r²SCAN run on Ba3AuIn2 [C2/c, #15] finished: E_f = -0.59 eV per atom
r2SCAN+rVV10 run on TlInGa2I8 [I-4m2, #119] finished: average volume per atom = 44.3 Å^3/atom